optB88-vdW gives a (110) slab of CuAsO₄ in I4₁md (9.0 Å thick) an electron affinity of 7.69 eV.